First-principles data

* ThPa₃ (Pm-3m): PBE crystal density 14.38 g/cm3, E_coh 6.72 eV per atom, total density of states (TDOS) at EF 1.84 per eV per atom
* NiAl₁₂ (I4/mmm): r²SCAN V/N 15.3 Å^3/atom
* Li₃YSb₂ (P-3m1), (01-11) slab: r2SCAN+rVV10 γ_surf 0.76 J/m²
* Li₃Zn₂SbO₆ (C2/m): HSE06 calculated minimum direct band gap 4.71 eV